1. CdZnTe2(100) [zincblende (110)] with a Ga2Se3(010) overlayer: r2SCAN+rVV10 work of separation 0.36 J/m², shortest distance across 2.65 Å, interface dipole 0.28 eV
2. Pt in place of Ti at the interface of Ti5Si3(0001) on Si(111), 1.95×10¹⁴ per cm²: DFT-HSE06 (remark: another sort of site lies lower; a lone dopant may differ; an idealized interface; the same calculation in r2SCAN failed its lab check) electron barrier 0.62 eV, hole barrier 0.54 eV
3. nickel replacing titanium at the interface of TiC(111) with 4H-SiC(0001), areal density 3.05 × 10¹⁴ cm⁻²: DFT-r2SCAN (remark: a lone dopant may differ; an idealized interface; this method failed its lab check on Si and Ge) energy relative to the main interface site (in place of Ti, in the first atomic layer of TiC) 0.00 eV, energy relative to the main interface site (in place of Ti, in the interior of TiC) 2.11 eV
4. Pm-3m ZrRu(100) on P21/m TiS3(001): r2SCAN+rVV10 shortest distance across 2.46 Å, interface dipole -0.75 eV
5. Si→Ge substitution at the TaSi2(10-10)/Si(001) junction interface, areal density 1.12 × 10¹⁴ cm⁻²: DFT-HSE06 (remark: an idealized interface; the same calculation in r2SCAN failed its lab check) electron barrier 0.57 eV, hole barrier 0.58 eV
6. P42/nmc ZrO2(100) on Cmcm NaAlF4(010): r2SCAN+rVV10 work of separation 1.34 J/m², shortest distance across 2.19 Å, interface dipole 0.65 eV
7. amorphous Ba2Ga2O5 on 4H-SiC: DFT-r2SCAN (remark: a learned potential made the glass) insulator density 5.023 g/cm³, insulator's optical permittivity 3.243
8. P6/mmm SrAg5(0001) on R-3m Sb2Te3(0001): r2SCAN+rVV10 (remark: this method failed a lab check: work of separation) work of separation 0.92 J/m²
9. BaTe3(100) with a Sr2PdO3(101) overlayer: r2SCAN+rVV10 work of separation 0.36 J/m², shortest distance across 3.18 Å, interface dipole -2.20 eV
10. P42/n Zr3Ge(100) on Pbca PdS2(001): r2SCAN+rVV10 shortest distance across 2.42 Å, interface dipole -1.33 eV
11. K(110) on top of TiSi(210): r2SCAN+rVV10 work of separation 0.97 J/m², work of adhesion (at most twice the metal's surface energy) 0.26 J/m², contact angle 0 degrees, spacing 2.45 Å
12. CdSe/CdS1−xTex (x = 0.375) heterojunction, pseudomorphic on GaSb(001): HSE06+SOC electron barrier from the first layer into the second 0.214 eV, hole barrier from the first layer into the second -0.305 eV, theoretical first layer's gap 1.388 eV, theoretical second layer's gap 1.297 eV
13. C incorporated on the As sublattice at the Al0.25Ga0.75As-on-GaAs(001) interface, areal density 1.56 × 10¹⁴ cm⁻²: DFT-HSE06 segregation energy (from the interior of GaAs) -0.11 eV, segregation energy (from the interior of Al0.25Ga0.75As) -0.04 eV, partition energy (inside Al0.25Ga0.75As less inside GaAs) -0.07 eV
14. La-for-Ni substitution at the NiSi0.5Ge0.5(10-1)/Si0.5Ge0.5(111) interface, areal density 1.88 × 10¹⁴ cm⁻²: DFT-HSE06 (remark: another sort of site lies lower; a lone dopant may differ; an idealized interface; the same calculation in r2SCAN failed its lab check) electron barrier 0.49 eV, hole barrier 0.43 eV
15. Hg0.1875Zn0.8125S0.375Te0.625/InP heterojunction, pseudomorphic on InP(110): HSE06+SOC hole barrier from the first layer into the second 0.183 eV, theoretical first layer's gap 1.427 eV, theoretical second layer's gap 1.384 eV
16. CoSi2 on a Si(111) substrate, with Ge segregated at the interface: r2SCAN with HSE06 band edges (remark: this method failed its lab check) electron barrier 0.45 eV, hole barrier 0.67 eV
17. Ta2Co on a GaSb(100) substrate: DFT-r2SCAN interface energy 0.47 J/m²
18. PbHfO3/Ba0.5Ca0.5HfO3 on PrScO3(001): a dielectric-dependent hybrid+SOC (remark: this method failed a lab check: barrier for electrons) electron barrier from the first layer into the second 1.241 eV
19. Si3Ge(112) [diamond structure (110)] on a CuAlSe2(110) substrate: r2SCAN+rVV10 with HSE06 band edges (remark: not checked against measurements) valence offset (film less substrate) 0.97 eV, conduction offset (film less substrate) -0.52 eV
20. Gd3Si5 on Si(001), with segregated Zr: r2SCAN with HSE06 band edges (remark: this method failed its lab check; 4f levels left out) electron barrier 0.28 eV, hole barrier 0.84 eV
21. Au(111) on top of Nb2C(01−11): r2SCAN+rVV10 work of separation 2.98 J/m², work of adhesion (at most twice the metal's surface energy) 2.45 J/m², contact angle 0 degrees, spacing 2.17 Å
22. Ba0.5Sr0.5Hf0.25Sn0.75O3/BaZrO3 heterojunction, pseudomorphic on Ba0.5Sr0.5Hf0.25Sn0.75O3(001): a dielectric-dependent hybrid+SOC (remark: this method failed a lab check: barrier for electrons) electron barrier from the first layer into the second 0.510 eV
23. NdScO3(101) with a ThSe(100) overlayer: r2SCAN+rVV10 shortest distance across 2.33 Å, interface dipole 1.56 eV
24. Ir2P(100) contact to Gd3BiO3(100): r2SCAN+rVV10 with HSE06 band edges (remark: this method failed a lab check: a barrier's change between two metals on one substrate; 4f levels left out) electron barrier 1.00 eV, hole barrier -0.38 eV